- 1L SnGeS2 (SnS-type, Ge/S upper sublayer, Sn/S lower sublayer) with a neutral 180° domain wall, 10-cell periodic supercell containing two walls, started on an upper-metal row: PBEsol (remark: not checked against measurements; the wall may be at a saddle, and functionals differ widely) DW energy EDW (negative if the striped state is preferred) 46.67 meV/Å, DW thickness via the steepest gradient between neighboring rows 6.7 angstrom, ratio of the peak polar displacement between domain walls to that of the monodomain layer 1
- α-cristobalite SiO2(101) with a single-silanol density of 4.9 nm⁻², reaction O-SiH2(NEt2)* + N2H4 → O-SiH2(NHNH2)* + HNEt2 (co-reactant's ligand exchange; following O-H* + SiH2(NEt2)2 → O-SiH2(NEt2)* + HNEt2; the grafted Si is bonded to one O of the surface), 1.63 nm² supercell: RPBE//r2SCAN+rVV10 (remark: r2SCAN+rVV10 missed its lab check on barriers; a higher saddle may lie on the way; the by-product is still bonded) reverse activation energy relative to the adsorbed products 0.10 eV
- amorphous In-Ga-Zn oxide (In:Ga:Zn = 4:1:1), metal with a share of the trapped electrons at an O vacancy holding one H (charge -1; with two electrons trapped on metals): r2SCAN (remark: such values missed their lab check; a learned potential made the glass; most sites may ionize in a larger cell; some sites aren't minima in HSE06; some sites include a lasting rearrangement of the glass; most sites are probably less stable than at charge +1) ⁷¹Ga nuclear quadrupole coupling constant C_Q (mean absolute value, 9 sites with Ga in that position) 16.1 MHz, minimum absolute ⁷¹Ga quadrupolar coupling constant C_Q among 9 sites where that atom is Ga 8.9 MHz, upper end of the range of unsigned ⁷¹Ga quadrupole couplings C_Q at 9 such gallium sites 27.6 MHz, 1σ site-to-site scatter of the unsigned ⁷¹Ga quadrupole coupling C_Q (e²qQ/h) for 9 sites where the atom in question is Ga 6.0 MHz
- clean (001)-oriented monoclinic HfO2 surface, C atom (in C4F4; bonded to 2 F and C, and to O of the surface) of reacted hexafluorobutadiene (split into C4F4 (on Hf and O) and 2 × F (on Hf)), at a coverage of 0.95/nm²: r2SCAN ΔSCF on r2SCAN+rVV10 geometries (remark: its lab check passed, but had no case like this; the surface is metastable, as it has a lower form; other products may be lower; less sure, as electrons probably drifted into a level that the hole pulls down) C 1s core ionization energy (relative to the vacuum level of the surface with no adsorbate, calibrated using one experimental peak) 296.54 eV